| Formula | Space group | Case | Functional | Remark | Result |
|---|---|---|---|---|---|
| cubic Au2Na | Fd-3m | +1.5% uniaxial strain along [110] | LDA (VWN) | - | mean density of states in a window of roughly ±0.2 eV centred on EF 0.245 states/eV per atom |
| orthorhombic La2AuCuSe4 | Pma2 | - | GGA-PBEsol | doubtful: the differences between the cells may be largely numerical noise or rounding | conduction-band effective mass 0.43 m₀ |